Calculated properties

gaseous Hf(CF3)Cl3, name: trichloro(trifluoromethyl)hafnium; binary-encounter-Bethe (BEB) theory on G0W0 levels//ωB97X-D3(BJ) (remark: not checked against measurements); total electron-impact ionization cross section Q_ion(12 eV) 0.0230 Å²; total electron-impact ionization cross section Q_ion(15 eV) 1.37 Å²; total electron-impact ionization cross section Q_ion(20 eV) 5.32 Å²; total electron-impact ionization cross section Q_ion(30 eV) 11.3 Å²; total electron-impact ionization cross section Q_ion(50 eV) 16.5 Å²; total electron-impact ionization cross section Q_ion(70 eV) 18.0 Å²
reaction RuCl2(CO)3* → RuCl2(CO)2* + CO* on Ru/Si-terminated CsCl-type RuSi(110) precovered with 4.1 I per nm², lateral cell area: 0.97 nm²; optB88-vdW//rev-vdW-DF2 (remark: the same calculation in rev-vdW-DF2 missed its lab check on clean surfaces' barriers; it binds differently on the clean surface); ΔE_a,app (covered − clean), with gas-phase reference states 2.29 eV
aqueous cleavage of the Si-O bond of Si-OH at a corner of the cube Si8O12, whose other corners bear H (a cluster model of SiO2) by water, 3 additional explicit water molecules, pure water, associative mechanism; PBE0-D3(BJ)/SMD//B3LYP-D4 (remark: this method missed its lab check); ΔG‡ at 25 °C (maximum rise in G from the reactants or any prior minimum) 91.8 kJ/mol; log10 k (Eyring, per bond, k in s⁻¹, 25 °C, pure water) -3.3
polar orthorhombic (Pca21) ZrO2 with Pr on 6.25% of the cation sites and compensating vacancies on 1.56% of the O sites, stress-free, one quasi-random Zr30Pr2O63 cell, uniform polarization reversal with oxygen crossing the cation planes, through Pbcm; r2SCAN+rVV10 (remark: this method missed its lab check; real films switch at far lower fields); intrinsic coercive field from the maximum slope of the switching path, forward 14.4 MV/cm; E_c,int from the path's maximum slope, backward direction 13.7 MV/cm
a-In–Ga–Zn–O with cation ratio In:Ga:Zn = 3:1:2, O atom (neighbours Ga at 1.86 Å (which has 4 O), Ga at 1.89 Å (4 O), Ga at 1.98 Å (3 O); 3.29 Å from the defect) at an O vacancy (charge 0; the missing O was bonded to 2 In, 1 Ga and 1 Zn; nearest metals In at 1.7 Å, Ga at 1.8 Å, In at 2.7 Å, Zn at 2.7 Å and Ga at 3.6 Å); LAK on r2SCAN geometries (remark: such values missed their lab check; a learned potential made the glass); ¹⁷O quadrupolar coupling constant C_Q 4.46 MHz; EFG asymmetry parameter η 0.49
Hf-doped GaAs (F-43m, 6.9×10²⁰ cm⁻³, 3.12% of Ga sites substituted), neutral dopants arranged periodically, fixed undoped r2SCAN cell, without spin-orbit interaction; r²SCAN (remark: not checked against measurements; dopant states pin the Fermi level, so the carrier count is an estimate); rigid-band E_F − E_CBM of the pure host at equal electron concentration 0.370 eV; N(E_F) of the undoped host with rigid bands filled to the same electron concentration 1.2e+20 per eV per cm³
bare Ti(0001), ordered monolayer of the carboxylic acid C13H26O2 (R-COOH → RCOO* + ½ H2, R = dodecyl), 3.85 molecules per nm², 2 per cell; r2SCAN+rVV10 on rev-vdW-DF2 geometries (remark: not checked against measurements; r2SCAN+rVV10's magnetism here may be an artefact); bare-substrate work function 4.62 eV
H interstitial near the amorphous Y2O3/amorphous SiO2 interface, d = 5.6 Å into a-Y2O3 (interface 2), coordination 1 O + 1 Y for charge +1 and 4 Y for charge -2; HISS (remark: one site in one model; the H stays a proton, with its electrons on the stack's own atoms; its depth differs with its charge; the same calculation in HSE06 missed its lab check); effective Hubbard correlation energy U of the defect at charge 0 -2.16 eV; effective Hubbard correlation energy U of the defect at charge -1 3.80 eV
non-crystalline SiO2 with 1 mol of OH per 6 mol of Si (simulation cell Si36O75H6), reaction Si-OH + H2S → Si-SH + H2O of one molecule with one Si-OH bond, one site selected for low TS energy, d(Si–O) = 1.61 Å, ∠Si–O–H = 119°, attacked Si with 4 O neighbors, leaving O with 1 H and 1 Si; transition-state theory on r2SCAN+rVV10 (remark: not checked against measurements; the glass is a bond-switching model; the highest of 2 saddles; no tunnelling or back reaction); common logarithm of the preexponential factor A in s⁻¹ (T = 900 °C, zero-point contribution included) 10.5
Co interstitial in a-MgSiO3, q = +3 e, Fermi level in mid-gap, arithmetic mean over the global-minimum sites of the cells; HSE06 on r2SCAN geometries (remark: not checked against measurements; a learned potential made the glass); E_sol vs. isolated Co atom -0.64 eV
gas-phase protolysis Pt(MeCp)(CH3)3 + HBr → Pt(MeCp)(CH3)2Br + CH4; ωB97X-D3(BJ); relative entropy ΔS of the singlet TS in step 2 of 2 at 298 K and 1 bar (separated reactants as zero) -152.3 J/(mol K); ΔZPE‡ relative to separated reactants (singlet path, step 2 of 2) 14.0 kJ/mol
reaction of RuOF4 with HBr to form RuOBrF3 and HF in the gas phase; PBE0-D3(BJ)//ωB97X-D3(BJ) (remark: the same calculation in ωB97M-V missed its lab check on activation energies; part of the path wasn't followed, so the barrier may be higher); 298 K activation enthalpy for the singlet channel measured from the separated-reactant asymptote 33.6 kJ/mol
low-cristobalite SiO2(101) (single-silanol coverage: 4.9 nm⁻²), band of the twist of CH2 bonded to C and Ru (mixed with the rock of CH2 bonded to C and Ru; 2 modes per cell) at the reacting site after the step O-H* + Ru(EtCp)(dmpd) → O-Ru(dmpd)* + EtCpH (dmpd = 2,4-dimethylpentadienyl), A_cell = 1.6 nm²; r2SCAN+rVV10 (remark: not checked against measurements; the product may have lower forms); infrared band strength per cell for out-of-plane polarisation 2.0 km/mol
zirconium disilicide (ZrSi2) (space group Cmcm), titanium diffusion via vacancies, substitutional on the Zr site, bound to V_Zr, lattice parameters c < a < b, chemical-potential bounds set by elemental phases or spontaneous vacancies, no competing compounds; optB86b-vdW on r2SCAN geometries (remark: the same calculation in r2SCAN missed its lab check; diffusion in real samples may be far faster); E_a for diffusion, equilibrium c_v, Zr-rich 8.28 eV; E_a for diffusion, equilibrium c_v, Si-rich 6.27 eV
4H-silicon carbide, pair made of substitutional gallium on the silicon site and substitutional vanadium on the silicon site, 4H polytype, charge -1, spin 1/2, on the hexagonal site of Si and the quasi-cubic site of Si, about Cs symmetry, nucleus: V with 4 C at 1.92 to 1.98 Å, part of the defect and with the most spin; DD-PBE0 on HSE06 geometries; integrated spin magnetization in the atom's Voronoi volume 0.985 electrons
the transition state of the gas-phase ligand exchange Ta(CH3O)5 + Si2H6 → TaH(CH3O)4 + CH3OSiH2SiH3, singlet path; ωB97X-D3(BJ); magnitude of the imaginary wavenumber 82 cm-1; Ta–Si distance for the extra bond between the two reactants 3.06 Å; order of the additional tantalum-silicon bond between the two reacting species from Mayer analysis 0.19; q_Hirshfeld (first reactant fragment) 0.16 e
Hf at the Σ7 (321)[-111] symmetric tilt grain boundary in bcc Mo, area per solute atom of 0.93 nm²; r²SCAN (remark: only its sign was checked against measurements); Δ(2γ_int) per solute atom in the Rice-Wang model, solute in the as-cleaved position (negative = embrittling) 0.14 eV; areal change in separation energy caused by the solute, with no solute rearrangement to other sites on the fracture surface 0.02 J/m²
silicon vacancy close to the Si(111)/SiO2 interface, 7.8 Å into the Si from interface 2, at a site bonded to 4 Si; r²SCAN (remark: one site in one model; one charge is only metastable; a nearby site is lower; a lower state of another sort isn't counted; the same calculation in HSE06 missed its lab check); +1/0 CTL with respect to the VBM of Si -0.11 eV
zinc telluride (ZnTe) (space group F-43m), V(Zn)–H(i), ground-state structure at each charge state q; DD-r2SCAN (remark: not checked against measurements); relaxation volume for q = -1, E_F at the VBM -7.4 Å³; Ω_rel for q = -1 with E_F at the conduction-band minimum -24.3 Å³; change in formation energy per unit tensile biaxial strain in the (001) plane for charge state -1 with the Fermi level at the valence band maximum 21 meV/%; strain sensitivity of the defect formation energy under [110] uniaxial tensile stress, signed minimum over orientations (q = -1, Fermi level at VBM) 5 meV/%; maximum strain derivative of the defect formation energy over orientations, uniaxial tension along [110], charge state -1, Fermi level at the VBM 16 meV/%
non-crystalline In-Ga oxide of metal composition In:Ga = 2:1, O atom (neighbours Ga at 1.84 Å (which has 3 O), In at 2.09 Å (5 O), In at 2.13 Å (6 O); 3.39 Å from the defect) at an O vacancy holding one H (charge -1; as H on metal; the missing O was bonded to 2 In and 2 Ga; nearest metals In at 1.9 Å, Ga at 1.9 Å, Ga at 2.1 Å, In at 2.6 Å and Ga at 3.5 Å); HSE06 on r2SCAN geometries (remark: such values missed their lab check; a learned potential made the glass; metals trap two of the electrons, and in HSE06 such forms are almost never as stable as charge +1); ¹⁷O quadrupolar coupling constant C_Q 4.67 MHz; EFG asymmetry parameter η 0.08
carbon (C) (space group Fd-3m), Ge(C)–S(C), charge state -1, total spin 1/2, point group approx. Cs; PBEsol on HSE06 geometries; total spin-up minus spin-down population of the C atoms 0.76 electrons; total spin-up minus spin-down population of the Ge atoms 0.01 electrons; total spin-up minus spin-down population of the S atoms 0.23 electrons
a-In–Ga–Zn–O with cation ratio In:Ga:Zn = 2:1:1, O atom (bonded to 1 In, 1 Ga and 2 Zn at 1.87 to 2.22 Å), undefected host, quenched structure no. 8; r²SCAN (remark: such values missed their lab check; a learned potential made the glass; the sign means little, as η is near 1); ¹⁷O quadrupolar coupling constant C_Q -3.11 MHz; EFG asymmetry parameter η 0.98
m-zirconia, point defect Os(Zr), charge +1, spin 3/2, about C1 symmetry, nucleus: O with 1 Os at 2.03 Å and 3 Zr at 2.19 to 2.35 Å, 2.03 Å from the atom with the most spin; PBEsol on HSE06 geometries; isotropic ¹⁷O HFCC -2.44 MHz; A_dip(¹⁷O) (A∥ = A_iso + 2A_dip) 2.89 MHz; oxygen-17 quadrupole coupling constant (QCC) -2.99 MHz; integrated spin magnetization in the atom's Voronoi volume 0.110 electrons
breakdown of Ru(CH2CHCHCH2)(CO)3* into Ru(CH2CHCHCH2)(CO)2* and CO* on an Ru(0001) surface carrying a preadsorbed O layer of 10.1 atoms per nm², lateral cell area: 1.59 nm²; harmonic transition-state theory on rev-vdW-DF2 (remark: this method missed its lab check on clean surfaces' barriers; the barrier may be too high, as the path starts above the reactants' lowest state; the saddle has no imaginary mode on a rigid slab; may be too fast, as any rise to the separated fragments isn't counted); log10 of the probability of reaction per impinging gas molecule at 300 °C, provided the layer does not block it 0.0